Computed values

Within HSE06@PBE, SnGeSe2 [Pmn21, orthorhombic] (ε_biax = +3.6% in the (010) plane) is found to have a calculated E_g (direct) of 1.403 eV.
Within PBE+D3(BJ), rock-salt barium selenide [Fm-3m, cubic] (under an applied pressure of 1 GPa) is found to have a calculated bandgap energy of 1.9 eV. When BaSe (Fm-3m) at ambient pressure is measured, the band gap is 3.7 eV.
Within PBEsol, AgAu2Ge [Amm2, orthorhombic] (in the Au2AgSn lattice) is found to have a DOS within ~0.2 eV of E_F of 0.370 states/eV per atom.
Zn6Cd2S7Se [P3m1, trigonal] was studied in PBEsol, where its electron band mass equals 0.15 mₑ.
Ni3Pd2MnFe2 [Pmm2, orthorhombic] was studied in LDA (remark: not the ground state), where its net magnetic moment μ equals 1.5 μB per atom.
GeSi2C2Sn [P3m1] (+1.6% uniaxial strain along [11-20]) was studied in PBE, where its DOS within ~0.4 eV of E_F equals 0.118 states/eV per atom.
Within rev-vdW-DF2, InPO3 [R3m, rhombohedral] (-1.5% uniaxial deformation along [11-20]) is found to have a volume per atom of 12 Å³/atom.
Hg2SnCdSe4 [Pmmm, orthorhombic] (ε_biax = -1.5% in the (001) plane) was studied in MACE-MPA-0 (machine-learned potential), where its volume per atom equals 25 Å³/atom.
Within PBEsol, ZrSn3S6Se2 [Cm] is found to have a volume per atom of 24 Å³/atom.
ZnCdMg2S4 [P4mm, tetragonal] was studied in HSE06@PBE, where its calculated E_g (direct) equals 2.367 eV.
Within PBE+D3(BJ), W4Se7Te [P3m1, trigonal] is found to have an electron band mass of 0.49 mₑ.
Within PBEsol, GaAl3As4 [Amm2] (-1.5% uniaxial strain along [100]) is found to have a unit-cell parameter a of 3.953 Å, a unit cell dimension b of 8.025 Å, a cell length c of 11.41 Å, a density ρ of 4.131 g/cm3, an avg. NN distance r_NN of 2.445 Å and a shortest Ga–neighbor distance in the first coordination shell of 2.446 Å.